DFT results

Compound & Space group & Case & measured & Theory & Remark & Result \\
\hline
Ge$_2$O$_{12}$Y$_5$ & #12 & - & - & MACE-MPA-0 (machine-learned potential) & without LO-TO splitting & highest-frequency Γ mode without LO–TO splitting 630 cm^-1 \\
Ta2TiMoP4 & Pmm2 & - & - & HSE06 & doubtful: it includes the strain energy of another functional's geometry & ΔE$_f$ -1.03 eV per atom \\
GaLiSSe & #24 & - & - & PBEsol & - & mean atomic volume 21.3 Å³/atom \\
Cd$_2$MgS$_2$Se & #44 & at a pressure of 1 GPa & - & r2SCAN & - & lowest optical-branch frequency at the BZ center (negative for an imaginary mode) 48.70 cm^-1 \\
BaGa$_4$Zn$_3$ & #123 & - & - & AM05 & - & ΔE$_f$ -0.22 eV per atom \\
Pd$_2$SrZr & #123 & - & - & rev-vdW-DF2 & doubtful & average Fermi velocity 3.980 10⁵ m/s \\
RhV$_8$ & #139 & uniaxial [001] strain of -1.2% & - & PET-OMat-S (machine-learned potential) & without LO-TO splitting & highest-frequency Γ mode without LO–TO splitting 316 cm^-1 \\
In2HfN2 & R-3m & - & - & LDA & without LO-TO splitting & highest-frequency Γ mode without LO–TO splitting 595 cm^-1 \\
AlGa3N4 & Pm-3m & - & - & PBEsol & - & mean atomic volume 9.1 Å³/atom \\
AlIn$_3$NSb$_3$ & #38 & [010]–[001] shear strain: +3% & - & r2SCAN & - & average nearest-neighbor distance ⟨d$_{NN}$⟩ 2.426 Å; min. In–1NN distance 2.214 Å; first-shell In bond distance (max.) 2.391 Å \\
Br$_6$Li$_2$RbSb & #148 & +1.6% equibiaxial strain in (0001) & - & PBEsol & - & mean atomic volume 34.1 Å³/atom \\
NaCl-type AgI & - & - & AgI (phase not stated): static permittivity 7 (low temperature) & r2SCAN & - & static dielectric constant ε$_0$ 17.8 \\
AsAuO$_2$ & #11 & - & - & PBEsol & - & mean atomic volume 14.5 Å³/atom \\
ordered Sn$_{0.375}$Ge$_{0.25}$Si$_{0.375}$ & #156 & at a pressure of 0.5 GPa & - & r2SCAN & - & lattice parameter a 4.135 Å; unit-cell edge length c 13.91 Å; volumetric mass density 4.719 g cm⁻³; average nearest-neighbor distance ⟨d$_{NN}$⟩ 2.506 Å; min. Ge–1NN distance 2.422 Å; first-shell Ge bond distance (max.) 2.663 Å \\
ZnAl2SnN4 & I-4 & - & - & r2SCAN & - & static dielectric constant ε$_0$ 9.6 \\
BeS$_2$Zn & #115 & -3% equibiaxial strain in (001) & - & PBE0 & - & calculated bandgap 4.54 eV \\